Computed values

[PBEsol ΔSCF on r2SCAN+rVV10 geometries] hydroxylated β-Ga2O3(010), with 5.8 terminal OH and 5.8 bridging OH per nm², surface Ga atom (bonded to 5 O; 1.9 Å below the surface's top heavy atom; one of 4 alike) (remark: its lab check passed, but had no case like this; its calibration, in a metal, may not carry over): E_B(Ga 2p3/2) (E_vac = 0, calibrated to one experimental line) = 1122.35 eV